Calculated properties

With r2SCAN+rVV10//rev-vdW-DF2, we obtain for the dissociation of adsorbed HfNBr3 into adsorbed HfBr3 and N on Hf/N-terminated HfN(100) (remark: the same calculation in rev-vdW-DF2 missed its lab check; no saddle, and the path may rise further) an energy of the proposed path's top above the adsorbed reactant of 3.09 eV. With RPBE, we obtain for Ag at the coincidence boundary between Ru (0001) and WC-prototype TaN (0001) terminated by Ta (areal solute density 1/1.01 nm⁻², commensurate 16:13 surface cells, θ = 13.9°, ε(TaN) = 2.2%, 2.2%) (remark: not checked against measurements; an idealized interface, with no sites tried inside the TaN) a segregation energy from a substitutional site in bulk Ru (negative if bound) (most stable site) of -0.63 eV. Calculations on the fragmentation of adsorbed Si2H6 into adsorbed SiH3SiH2 and one hydrogen adatom on the Si-terminated (111) face of C54 TiSi2 precovered with iodine at an areal density of 5.9 atoms/nm² (periodic surface cell of 1.36 square nanometres) with RPBE//rev-vdW-DF2 (remark: the layer has a lower arrangement that the search missed; the surface itself rearranges; the layer rearranges into a higher form than its reference, and a lower one may exist; any barrier to entering the layer is left out) yield an energy of the transition state relative to the gas-phase reactant of 1.47 eV. Calculations on the reaction HCHO* → CH2* + O* on Mo(110) precovered with 1.7 PhEt per nm² (1.75 nm² cell, PhEt: ethylbenzene) with optB88-vdW//rev-vdW-DF2 (remark: the same calculation in rev-vdW-DF2 missed its lab check on clean surfaces' barriers; the search may have missed a lower arrangement of the layer; any barrier to entering the layer is left out) yield an energy of the transition state relative to the gas-phase reactant of -1.90 eV. Calculations on a Si dangling bond (backed by one Ge, one O and one Si) with added O near the interface of HfO2/SiO2 on Si0.5Ge0.5(001) strained to Si (d = 0.6 Å into Si0.5Ge0.5, measured from interface 1 (SiO2 on the upper (001) face of Si0.5Ge0.5)) with r²SCAN (remark: one site in one model; the site was built around H, so may be tight; a lower structure may be missing; the passivant also bonds to other atoms; not checked against measurements) yield a binding energy (positive if bound) relative to a free O atom (charge -1 before and after) of 8.33 eV, a binding energy (positive if bound) relative to a free O atom (Fermi level at the VBM of Si0.5Ge0.5) of 7.73 eV, a binding energy (positive if bound) relative to a free O atom (Fermi level at mid-gap of Si0.5Ge0.5) of 7.94 eV and a binding energy (positive if bound) relative to a free O atom (Fermi level at the CBM of Si0.5Ge0.5) of 8.15 eV. Calculations on an ordered monolayer of the amine C12H27N (R-NH2 → RNH2*, R = dodecyl) on bare tetragonal SrTiO3(001), TiO2-ended (3.3 molecules per nm², 1 per cell) with optB88-vdW on rev-vdW-DF2 geometries (remark: not checked against measurements) yield a reaction energy per molecule (from the uncoated surface and the gas, negative if favourable) of -2.55 eV. Calculations on decomposition of Al(C2H5)I2* to AlI2* + C2H5* on D0₂₃-structured (I4/mmm) ZrAl3(110) with Al termination with RPBE//rev-vdW-DF2 (remark: the saddle has no imaginary mode on a rigid slab) yield an activation barrier from the adsorbed reactant of 0.29 eV and an energy of the transition state relative to the gas-phase reactant of -0.82 eV. With CCSD(T)//ωB97X-D3(BJ), we obtain for the gas-phase dissociative ionization e⁻ + TiCl(NMe2) → TiCl + NMe2⁺ (rearranged) + 2 e⁻ (remark: not checked against measurements) a thermochemical threshold energy at 0 K of 9.56 eV. With HISS, we obtain for V_O in a-In-Ga-O (In:Ga = 2:1) (sample #1 (180 atoms), Fermi level at the CBM, relative to ½O2) (remark: a learned potential made the glass; not checked against measurements) a formation energy at the most stable site (charge +2) of 2.23 eV. With CCSD(T)//ωB97X-D3(BJ), we obtain for the gas-phase ion-pair formation e⁻ + GeMe2(NMe2) → GeMe2⁻ + NMe2⁺ (rearranged) + e⁻ (remark: not checked against measurements) a thermochemical threshold energy at 0 K of 7.28 eV. With r²SCAN, we obtain for P substituting for Sc at the coincidence interface of Al3Sc(111) with N-terminated wurtzite AlN(000-1) (one solute atom per 1.16 nm², matched at 4:13 surface cells, rotated by 13.9°, AlN strained by 3.2% and 3.2%) (remark: not checked against measurements; an idealized interface, with no sites tried inside the AlN; the solute relaxes over 1 Å off that site) a segregation energy from a substitutional site in bulk Al3Sc (negative if bound) (most stable site) of -1.87 eV. Calculations on F on O's site in amorphous InGaZnO4 of low density (5.53 g/cm³) (at an O site originally bonded to Ga at 1.86 Å, Zn at 1.96 Å, In at 2.11 Å) with r²SCAN (remark: a learned potential made the glass; not checked against measurements; one site in one model) yield a Fermi level, counted upwards from the conduction band minimum, at which the ion takes two electrons and parts into a neutral O vacancy and a distant ion (charge +1) of 0.53 eV. Calculations on GaSb (F-43m) with Y on 3.12% of the Ga sites (5.5×10²⁰ cm⁻³) (periodic array of neutral dopants, at the undoped r2SCAN+rVV10 lattice, site symmetry 3m, no spin-orbit coupling) with LAK on r2SCAN geometries (remark: not checked against measurements; another form is close in energy, and other methods may prefer it) yield a shift on doping of the lowest level into which the valence band edge splits of 0.053 eV, a spectral weight of the lowest level into which the valence band edge splits of 47 %, a shift on doping of the second-lowest level into which the valence band edge splits of 0.129 eV and a spectral weight of the second-lowest level into which the valence band edge splits of 41 %. With r2SCAN on HSE06 geometries, we obtain for the Mg-Mg pair (Mg_Si–Mg_Si) in 4H-silicon carbide (4H polytype, charge -1, spin 3/2, on the hexagonal site of Si and the quasi-cubic site of Si, about C1 symmetry, nucleus: Mg with 4 C at 2.05 to 2.17 Å, part of the defect, 2.07 Å from the atom with the most spin) a net spin on the atom (in its Voronoi cell) of 0.088 electrons. Calculations on the band of the skeletal bend at Si bonded to two C, N and O (mixed with the skeletal bend at Hf bonded to N and six O; the lower in wavenumber of 2 such; one mode per cell) at the reacting site after the step SiMe2(NMe2)2 → SiMe2(NMe2)* + NMe2* on bare m-HfO2(-111) (slab model with a cell area of 1.3 nm²) with rev-vdW-DF2 (remark: such values missed their lab check in r2SCAN+rVV10; the product may have lower forms; less sure, as it couples to atoms that were held) yield a harmonic wavenumber of 359 cm-1. With LAK on r2SCAN geometries, we obtain for a Ga atom (bonded to 4 O; 3.01 Å from the defect) at interstitial H (charge -1; as a hydroxyl; nearest metals Ga at 2.4 Å, Ga at 2.5 Å, Ga at 2.9 Å, Ga at 3.0 Å and Ga at 3.2 Å) in amorphous Ga-Zn-O with Ga:Zn = 5:1 (remark: such values missed their lab check; a learned potential made the glass; metals trap two of the electrons; includes a lasting rearrangement of the glass; the sign means little, as η is near 1) a quadrupole coupling C_Q of ⁷¹Ga of -3.5 MHz. With PBEsol on r2SCAN+rVV10 geometries, we obtain for an isolated (11-20)-oriented La2O3 film with 7 cation layers, taken from the hexagonal P-3m1 structure (3.9 x 3.9 x 6.1 Å reference cell for hkl, uncovered surfaces) (remark: not checked against measurements) a surface energy (mean of both faces) of 1.07 J/m², an energy relative to the bulk hexagonal (P-3m1) phase of 395.7 meV per cation and a magnitude of the difference between its faces' vacuum levels of 0.01 eV. Calculations on Ag_Ir substitutional defect in amorphous Ir45Ta55 (site-averaged) with r²SCAN (remark: not checked against measurements; a learned potential made the glass; only 2 sites gave a value; sites were chosen for an easy hop of the host's atom) yield a binding energy to a neighbouring Ir vacancy (positive if they attract) of 0.01 eV and a barrier to hop into a neighbouring Ir vacancy of 0.71 eV. With r2SCAN+rVV10, we obtain for the etch step (*O)2(*SiCl)SiCl + Cl2(g) → (*O)2SiCl2 + *SiCl2 (Cl2 breaking the Si-Si dimer bond; O inserted in two of its back bonds) on (2×1)-reconstructed Si(100) surface with each dimer atom capped by a single Cl (lateral cell size: 1.18 nm²) (remark: this method missed its lab check on barriers; a lower path may exist) an activation barrier (from the adsorbed state) of 0.75 eV, a transition-state energy (relative to the separated reactants) of 0.59 eV, a reverse barrier of 3.49 eV and an overall barrier (largest rise from any state to a later one) of 0.75 eV. Calculations on a near-interface Ge vacancy in HfO2/Ge(001) (0.5 Å into the Ge from interface 1, the upper (001) face of Ge against HfO2, at a site bonded to 2 Ge + 2 O) with TASK (remark: one site in one model; shallow levels aren't counted; includes a wider rearrangement of the stack) yield a stable charge across the gap of Ge of 0.00 e. With r2SCAN ΔSCF on r2SCAN+rVV10 geometries, we obtain for an Al atom (in C2H6Al; bonded to 2 C, and to 3 Cu of the surface) of the adsorbed product of the step AlMe3 → AlMe2* + Me* on clean Cu(111) (adsorbate coverage of 1.14 per nm²) (remark: not checked against measurements; the product may have lower forms) a core-level Al 2p3/2 binding-energy shift (relative to Al bonded to 3 C in gaseous AlMe3, after adding the adsorbate-free surface's work function) of -2.15 eV, an initial-state part of the Al 2p3/2 shift (relative to Al bonded to 3 C in gaseous AlMe3, after adding the adsorbate-free surface's work function) of 1.08 eV and a final-state (screening) part of the Al 2p3/2 shift (relative to Al bonded to 3 C in gaseous AlMe3, after adding the adsorbate-free surface's work function) of -3.23 eV. With HSE06//r2SCAN+rVV10, we obtain for I-covered InP(110) at a coverage of 4.1 I atoms/nm², starting from the clean surface (in-plane supercell area: 1.47 nm2) (remark: a rebuilt layer, which a real surface needn't reach; r2SCAN+rVV10 missed its lab check on level shifts) a highest occupied level of the slab's upper half (relative to vacuum) of -5.99 eV and a lowest unoccupied level of the slab's upper half (relative to vacuum) of -4.66 eV. With PBEsol, we obtain for diffusion of the Al self-interstitial along the (112)[1-10] symmetric tilt grain boundary in θ-CuAl2 (remark: not checked against measurements; the defect's lowest form includes an antisite, and might come apart) a segregation energy from the same defect in bulk CuAl2 (negative if bound) of -1.10 eV. Calculations on the Li-B pair (Li_Ga–B_Ga) in gallium nitride (charge -1, spin 1/2, about C1 symmetry, nucleus: B with 4 N at 1.61 to 1.66 Å, part of the defect, 1.61 Å from the atom with the most spin) with HSE06 (remark: in a test radical the isotropic part was over 25% off the all-electron value) yield a principal ¹¹B hyperfine value (smallest in size) of -16.8 MHz, a principal ¹¹B hyperfine value (middle in size) of -24.3 MHz, a principal ¹¹B hyperfine value (largest in size) of -25.4 MHz and a core-polarization part of the isotropic ¹¹B hyperfine coupling of 2.14 MHz. Calculations on the etch step CF4(g) → CF2 (on 1 O) + 2 F (each on 1 Al), with the surface's O-Al formed, and O-Al parted (CF4 breaking its C-F bond) on adsorbate-free α-Al2O3(0001) (in-plane supercell area: 1.37 nm2) with r2SCAN+rVV10 (remark: not checked against measurements) yield an activation barrier (from the adsorbed state) of 1.69 eV, a transition-state energy (relative to the separated reactants) of 1.23 eV, a reverse barrier of 3.75 eV and an overall barrier (largest rise from any state to a later one) of 1.69 eV. With ωB97M-V//ωB97X-D3(BJ), we obtain for the reactant complex of the gas-phase ligand exchange Pt(acac)2 + AlI3 → Pt(acac)I + Al(acac)I2 (singlet; acac: acetylacetonate) (remark: not checked against measurements) an enthalpy at 298 K relative to the separated reactants of -120.3 kJ/mol. Calculations on Nb at an interstitial site (Nb_i) in cubic zirconium nitride (Fm-3m) with PBEsol on r2SCAN geometries (remark: not checked against measurements) yield a solution energy (against bulk Nb) of 10.26 eV. With LDA, we obtain for layered hexagonal ZnO co-doped with 8.33 cat% Na and 8.33 cat% Ga, held flat (fully relaxed, single Zn40Na4Ga4O48 SQS) (remark: not checked against measurements) a lattice constant a of 3.403 Å and a lattice constant c of 4.376 Å. With HSE06 on r2SCAN geometries, we obtain for an O atom (bonded to 4 Zn; 3.17 Å from the defect) at an O vacancy with one H 2.2 Å away (charge -1; as H on metal; the missing O was bonded to 1 In and 3 Zn; the metals nearest to the vacant site are Zn at 1.6 Å, In at 1.9 Å, Zn at 2.1 Å, Zn at 2.2 Å and Zn at 3.2 Å) in amorphous In-Zn-O with In:Zn = 1:3 (remark: such values missed their lab check; a learned potential made the glass; the structure isn't a minimum in HSE06; it may ionize in a larger cell; metals trap two of the electrons, and in HSE06 such forms are almost never as stable as charge +1) a quadrupole coupling C_Q of ¹⁷O of 3.26 MHz. Calculations on Sb on Si's site in ZrSi2 (Cmcm) (the lowest of the inequivalent sites) with r²SCAN (remark: not checked against measurements) yield a solution energy (against bulk Sb and bulk Si) of 0.81 eV. Calculations on an O atom (neighbours Zn at 2.07 Å (which has 3 O), Zn at 2.11 Å (5 O), Zn at 2.11 Å (4 O), Zn at 2.14 Å (4 O), In at 2.24 Å (6 O); 2.58 Å from the defect) at an O vacancy (charge 0; the missing O was bonded to 4 Zn; nearest metals Zn at 1.7 Å, Zn at 1.7 Å, Zn at 1.8 Å, Zn at 2.4 Å and Zn at 3.2 Å) in amorphous In-Zn-O with In:Zn = 1:5 with r2SCAN with a full core hole (remark: such values missed their lab check; a learned potential made the glass) yield a shift of the onset of the O K-edge absorption (relative to the same atom without the defect) of -0.31 eV and a shift of the centroid of the O K-edge absorption (relative to the same atom without the defect) of -0.23 eV. Calculations on a Cl atom (in ClOV; bonded to V) of the adsorbed product of the step O-VOCl2* + H → O-VOCl* + HCl (earlier: VOCl3 binds at O-H and loses Cl as HCl) on (101) surface of α-cristobalite SiO2 with a single-silanol density of 4.9 nm⁻² (adsorbate coverage of 0.61 per nm²) with r2SCAN on r2SCAN+rVV10 geometries (remark: the product may have lower forms) yield a Bader charge of Cl (ground state) of -0.60 e, a Bader charge of Cl (with the core hole, counting its charge) of 0.10 e and an adsorbate's gain of Bader electrons with the core hole (which overstates the charge transfer) of 0.21.